First-principles data

Crystal  Space group  Method  Formation energy from the elements [eV per atom]
Hf3V2CN4  R3m  PET-OMat-S (machine-learned potential)  -1.32
Mg2PbAsBr3  P4/mmm  PET-OMat-S (machine-learned potential)  -0.91
tetragonal ZrGeO4  P-421m  r²SCAN  -2.71
Sc4GaN5  R-3m  PBEsol  -1.69